Computed values

Compound  Symmetry  Case  Theory  Result
Ga<sub>2</sub>Al<sub>4</sub>PNAs<sub>4</sub>  Cm, monoclinic  -  DFT (PBEsol)  volume 19.9 A^3/atom
Rh3AsP  I212121  +0.8% biaxial strain in the (100) plane  r2SCAN meta-GGA  unit cell dimension a 4.773 Å; cell length b 4.860 Å; length of lattice vector c 12.70 Å; mass density 9.346 g/cm³; mean NN distance 2.362 Å; minimum first-shell distance around P 2.317 Å
Mg<sub>5</sub>ZnTe<sub>6</sub>  P-31m, trigonal  +2% uniaxial strain along [0001]  HISS+SOC  volume 26.0 A^3/atom
Hf<sub>2</sub>TiCN  R3m, rhombohedral  -  PET-MAD-S 1.6 (machine-learned potential)  volume 13.4 A^3/atom
Ba<sub>2</sub>LaTaO<sub>6</sub>  C2/m, monoclinic  -2% biaxial strain in the (001) plane  r2SCAN+D3(BJ)  volume 15.7 A^3/atom
Ag<sub>2</sub>B<sub>2</sub>Te<sub>3</sub>Se  C2, monoclinic  -  r2SCAN meta-GGA  ΔE<sub>f</sub> 0.08 eV/atom
zinc-blende MgSe  -  -  PET-OMat-S (machine-learned potential)  volume 27.0 A^3/atom
Sr<sub>2</sub>SCl<sub>2</sub>  P-3m1, trigonal  on the lattice of Ca2SCl2  PBE0  calculated smallest direct gap 5.617 eV
rhombohedral KLi2AsBr6  R-3, No. 148  -  HSE06 hybrid DFT  calculated energy gap 3.95 eV
SnPt3Se8  C2/m  -  rev-vdW-DF2  ΔE<sub>f</sub> -0.36 eV/atom
SrRhNi  Imma, orthorhombic  -  r2SCAN meta-GGA  resistivity ρ at 300 K 22.6 μΩ-cm
Mg<sub>2</sub>Pd  P-3m1, trigonal  -  EAM (force field)  stiffness matrix element C11 114.4 GPa; stiffness matrix element C12 51.65 GPa; stiffness matrix element C13 28.54 GPa; stiffness matrix element C33 99.87 GPa; stiffness matrix element C44 14.72 GPa